Simulation summary

formula & symmetry & system & method & remark & result & expt. \\
\hline
ordered Ba$_{0.5}$Sr$_{0.5}$S & R$\bar{3}$m, rhombohedral & - & r2SCAN+rVV10 & - & electron effective mass 0.44 mₑ & - \\
Al$_5$Cu$_3$La & Cmcm, orthorhombic & - & r2SCAN & - & ⟨V$_{Bader}$⟩(La) 23.9 Å3; ⟨V$_{Bader}$⟩(Cu) 25.0 Å3; ⟨V$_{Bader}$⟩(Al) 11.3 Å3 & - \\
LaKO$_2$ & R$\bar{3}$m, rhombohedral & - & r2SCAN & - & electron eff. mass (ab plane) 0.96 mₑ; effective electron mass in the c direction 0.69 mₑ & - \\
B2 RhMn & - & - & r2SCAN & - & absorption cross section per unit volume of a small sphere in water from 400 to 700 nm 13 μm²/μm³; absorption cross section per unit volume of a small sphere in water from 700 to 1350 nm 4.4 μm²/μm³ & - \\
AlCu$_2$Ba$_2$ & R$\bar{3}$m, rhombohedral & - & r2SCAN+rVV10 & - & worst-axis resistivity scaling figure of merit ρ$_0$ × λ 43.1 ×10⁻¹⁶ Ω m²; transport spin polarization -6 % & - \\
CsLiFeS2 & Cmme & - & HSE06 & - & computed band gap 2.14 eV & - \\
Fe$_2$TaSc & P4/mmm, tetragonal & - & r2SCAN & - & unscreened Drude plasma energy 3.37 eV; minimum unscreened plasma energy over polarizations 2.56 eV; lowest bulk plasmon energy 9.78 eV; absorptance averaged over the solar spectrum in the opaque limit 46 %; fraction of daylight transmitted by a 10-nm-thick film 21 %; energy width ΔE of the hyperbolic window 0.00 eV & - \\
langasite-type Zn$_3$La$_3$SbSi$_2$O$_{14}$ & - & - & r2SCAN + spin-orbit coupling & - & hole-band spin splitting 0.00 meV; spin-splitting energy ΔE (CB) 0.00 meV & - \\
Al$_7$C$_3$N$_3$ & P6$_3$mc, hexagonal & - & r2SCAN & - & optical dielectric constant (real part, 633 nm) 5.6; imaginary part of the dielectric constant at a wavelength of 633 nm 0.37 & - \\
Al$_3$AuSc$_2$ & R$\bar{3}$m, rhombohedral & - & r2SCAN & - & EFG tensor eigenvalue V$_{zz}$ for Sc -0.53 ×10²¹ V/m²; Sc quadrupolar asymmetry parameter η$_Q$ 0.00; abs(C$_Q$) for Sc 2.80 MHz; max. NQR freq. (Sc) 0.599 MHz; EFG tensor eigenvalue V$_{zz}$ for Al 0.84 ×10²¹ V/m²; Al quadrupolar asymmetry parameter η$_Q$ 0.10 & - \\
Ca2Pd3Ga5 & Ibam & - & r2SCAN & - & energy width ΔE of the hyperbolic window 0.00 eV; interband ε$_2$ averaged over 800–2500 nm 44 & - \\
Ho$_5$CeN$_6$ & C2/m, monoclinic & - & r2SCAN & - & E$_{form}$ -1.98 eV/atom & - \\
stannite copper cadmium tin sulfide & - & - & r2SCAN & - & tin 5p occupation number per atom 2.0; sulfur 3p occupation number per atom 4.9; occupied S 3p band centre relative to the VBM -4.00 eV & - \\
GaAu$_3$Ca$_2$ & Fmmm, orthorhombic & - & r2SCAN & - & density of states at the Fermi level 0.46 per eV per atom & - \\
Mo$_3$P$_4$O$_{16}$ & P2$_1$/c, monoclinic & - & r2SCAN+U & - & electron mass 6° off the a-axis 17 mₑ & - \\
ScCa$_2$LiTe$_4$ & P2/m, monoclinic & - & r2SCAN + spin-orbit coupling & - & hole-band spin splitting 0.00 meV; spin-splitting parameter α of the valence band 0.00 eV Å; spin-splitting energy ΔE (CB) 0.00 meV; SOC-induced spin-splitting parameter α (conduction band) 0.00 eV Å & - \\
TiLiRb$_2$Cl$_6$ & C2/m, monoclinic & - & r2SCAN+U+rVV10 & - & distance to the convex hull 0.0 meV/atom; ρ 2.91 g/cm3 & - \\
Y$_2$SrS$_4$ & I$\bar{4}$2d, tetragonal & - & r2SCAN & - & distance to the convex hull 80 meV/atom; crystal binding energy relative to isolated atoms 5.50 eV/atom; ρ 4.21 g/cm3 & Y2SrS4 (Th3P4 type, I-43d): density 4.25 g/cm³ (X-ray density) \\
SrCa2Ga6 & P6/mmm & - & r2SCAN & metallic, and in good metals electrons carry most of the heat & ratio of bulk modulus to shear modulus 1.38; longitudinal acoustic velocity 4.67 km s⁻¹; speed of sound (transverse waves) 2.83 km s⁻¹; mean acoustic wave velocity 3.13 km s⁻¹; characteristic Debye temperature Θ 324 K; theoretical minimum κ$_L$ 0.69 W/m·K & - \\
In$_5$TiZr$_6$ & P2/m, monoclinic & - & r2SCAN & - & largest magnetic moment from the spin density integrated over an atomic sphere 1.44 μ_B & - \\
Ru2Ir & Pnma & - & r2SCAN & - & density of states at the Fermi level 0.75 per eV per atom & - \\
IrZr$_3$Y$_3$Te$_2$ & P$\bar{6}$2m, hexagonal & - & r2SCAN & - & plasma energy 2.78 eV; v$_F$,rms 3.13 ×10⁵ m/s; electrical resistivity times electron MFP 20.4 ×10⁻¹⁶ Ω m²; ω$_p$,min 1.63 eV; largest intraband plasma frequency 4.22 eV; figure of merit ρλ along the optimal transport axis 8.99 ×10⁻¹⁶ Ω m² & - \\
La2GaSb4 & P-4m2 & 121Sb Mössbauer spectrum & r2SCAN+rVV10 & - & mean isomer shift δ with respect to InSb -0.23 mm/s & - \\
Pt$_{14}$PdSb & Cmmm, orthorhombic & - & r2SCAN & - & cell volume per atom 15.8 Å^3/atom & - \\